Simulation summary

[r²SCAN+rVV10] RaPb3Br8 in Pm-3m: mean atoms-in-molecules (AIM) charge on Ra = 1.59 e, mean atoms-in-molecules (AIM) charge on Pb = 1.27 e, mean atoms-in-molecules (AIM) charge on Br = -0.68 e
[r²SCAN] Cs2(UO2)2(SO4)3 in P-42_1m: mean atoms-in-molecules (AIM) charge on Cs = 0.94 e, mean atoms-in-molecules (AIM) charge on U = 3.14 e, mean atoms-in-molecules (AIM) charge on S = 4.09 e, mean atoms-in-molecules (AIM) charge on O = -1.28 e
[r²SCAN] BaPdPtO6 in P312: mean atoms-in-molecules (AIM) charge on Ba = 1.71 e, mean atoms-in-molecules (AIM) charge on Pd = 1.58 e, mean atoms-in-molecules (AIM) charge on Pt = 1.92 e, mean atoms-in-molecules (AIM) charge on O = -0.87 e
[r²SCAN+U] Y2MgMnO6 in P2_1/c: mean atoms-in-molecules (AIM) charge on Y = 2.24 e, mean atoms-in-molecules (AIM) charge on Mg = 1.75 e, mean atoms-in-molecules (AIM) charge on Mn = 2.00 e, mean atoms-in-molecules (AIM) charge on O = -1.37 e